- MgO [Fm-3m], in shear on (111) along [1-10], other stresses relaxed: HSE06 on r2SCAN geometries (remark: past the first instability in r2SCAN; on a coarse k-mesh that may miss the band edges) band-gap energy at the highest point of the r2SCAN stress–strain curve 5.12 eV